At the LAK on r²SCAN geometries level, an O atom (bonded to 1 In and 2 Ga; to 1 In, 2 Ga and 1 Zn without the defect; 3.22 Å from the defect) at interstitial H (charge -1; as a hydroxyl; nearest metals In at 2.5 Å, Zn at 2.5 Å, In at 2.8 Å, Ga at 2.9 Å and In at 3.0 Å) in low-density non-crystalline InGaZnO₄ (mass density 4.75 g/cm³) (remark: such values missed their lab check; a learned potential made the glass; metals trap two of the electrons, and in HSE06 such forms are almost never as stable as charge +1) shows a ¹⁷O C_Q of -3.43 MHz.